Computed values

h-BN (space group P63/mmc), vacancy of N, at the measured lattice, charge -1 by DFT-r2SCAN (remark: such values missed their lab check, which had only other elements) → initial-state B 1s BE shift vs. pristine bulk (one atom, 3.8 Å from defect center) -0.85 eV